Simulation summary

[PET-OMat-S (machine-learned potential)] NiPtV6 in Pm-3, cubic: polycrystalline longitudinal sound velocity = 6.048 km s⁻¹, polycrystalline transverse sound velocity = 3.198 km s⁻¹, ΘD (elastic) = 448.6 K
[PET-OMAD-S (machine-learned potential)] Cd3Ga4Mg4Zn in P-43m, cubic: polycrystalline longitudinal sound velocity = 3.549 km s⁻¹, polycrystalline transverse sound velocity = 1.539 km s⁻¹, ΘD (elastic) = 187.0 K
[r2SCAN meta-GGA] Ag2BaHfSSe3 in P1, triclinic: polycrystalline longitudinal sound velocity = 2.811 km s⁻¹, polycrystalline transverse sound velocity = 1.358 km s⁻¹, ΘD (elastic) = 150.2 K
[DFT (PBEsol)] Hg3MgNiRh in C2/m, monoclinic: polycrystalline longitudinal sound velocity = 3.735 km s⁻¹, polycrystalline transverse sound velocity = 1.966 km s⁻¹, ΘD (elastic) = 242.8 K
[HSE06 hybrid DFT] LuSc3Zn2In2 in I4mm: polycrystalline longitudinal sound velocity = 4.425 km s⁻¹, polycrystalline transverse sound velocity = 2.531 km s⁻¹, ΘD (elastic) = 302.5 K
[DFT (PBEsol)] AcRb2S2Te2Y in P2/m, monoclinic: polycrystalline longitudinal sound velocity = 3.409 km s⁻¹, polycrystalline transverse sound velocity = 1.983 km s⁻¹, ΘD (elastic) = 200.8 K
[PET-MAD-S 1.6 (machine-learned potential)] Sr3AsBr3 in Pm-3m: polycrystalline longitudinal sound velocity = 3.831 km s⁻¹, polycrystalline transverse sound velocity = 2.265 km s⁻¹, ΘD (elastic) = 228.5 K
[DFT (PBEsol)] BrH2I3Tl2 in Fmm2, orthorhombic: polycrystalline longitudinal sound velocity = 2.027 km s⁻¹, polycrystalline transverse sound velocity = 1.049 km s⁻¹, ΘD (elastic) = 111.8 K
[DFT (PBEsol)] AgAu3Ta6 in Amm2, orthorhombic: polycrystalline longitudinal sound velocity = 4.234 km s⁻¹, polycrystalline transverse sound velocity = 2.089 km s⁻¹, ΘD (elastic) = 270.4 K
[PET-OMAD-S (machine-learned potential)] BSc3Sn in Pm-3m, cubic: polycrystalline longitudinal sound velocity = 6.238 km s⁻¹, polycrystalline transverse sound velocity = 3.898 km s⁻¹, ΘD (elastic) = 475.1 K
[PET-OMAD-S (machine-learned potential)] antiperovskite Mg3NSb: polycrystalline longitudinal sound velocity = 6.141 km s⁻¹, polycrystalline transverse sound velocity = 3.678 km s⁻¹, ΘD (elastic) = 477.6 K
[SevenNet-l3i5 (machine-learned potential)] NiRhScY in F-43m, cubic: polycrystalline longitudinal sound velocity = 4.592 km s⁻¹, polycrystalline transverse sound velocity = 1.818 km s⁻¹, ΘD (elastic) = 232.5 K
[PET-OMAD-S (machine-learned potential)] InMgPt in F-43m, cubic: polycrystalline longitudinal sound velocity = 3.621 km s⁻¹, polycrystalline transverse sound velocity = 1.574 km s⁻¹, ΘD (elastic) = 192.2 K
[GFN1-xTB (tight binding)] Cu7Ge in Fm-3m: polycrystalline longitudinal sound velocity = 3.546 km s⁻¹, polycrystalline transverse sound velocity = 1.369 km s⁻¹, ΘD (elastic) = 190.6 K
[DFT (PBEsol)] AuPt2RhZn2 in I4/mmm, tetragonal: polycrystalline longitudinal sound velocity = 4.149 km s⁻¹, polycrystalline transverse sound velocity = 1.743 km s⁻¹, ΘD (elastic) = 241.4 K
[DFT (PBEsol)] Be2MgS2Se2Zn in P2, monoclinic: polycrystalline longitudinal sound velocity = 5.669 km s⁻¹, polycrystalline transverse sound velocity = 3.046 km s⁻¹, ΘD (elastic) = 381.1 K